| Compound | Symmetry | Case | Functional | H2O adsorption energy with the functional used in this calculation [eV] |
|---|---|---|---|---|
| zinc-blende GaP | F-43m | (110) surface, slab: large | r2SCAN | -1.00 |
| (101) KSn2Br5 surface | I4/mcm | - | r2SCAN+rVV10 | -0.72 |
| (010) CaAl2O4 surface | P21/m | - | r2SCAN | -1.15 |
| (100) Li2Fe2W3O12 surface | Pbcn | - | r2SCAN | -0.60 |
| (010) SrTeO4 surface | Pbcn | - | r2SCAN | -0.98 |
| (102) stannite Cu2HgSiTe4 surface | - | - | r2SCAN+rVV10 | -0.55 |